Calculated properties

DFT-r2SCAN run on 1L NbOClI (NbOI₂ prototype) with alternating Cl and I bridges and Cl-bridged metal dimers, in a form that is antipolar, with alternate rows of cells reversed, on the polar form's lattice (remark: not checked against measurements) finished: energy change on going from the polar form to this one = 0.0 meV per 8-atom cell
DFT-PBEsol run on ML TaOCl₂ (structure type: NbOI₂), in a form with no polar shift, on its own relaxed lattice (remark: not checked against measurements; it has no polar well) finished: energy change on going from the polar form to this one = 0.0 meV per 8-atom cell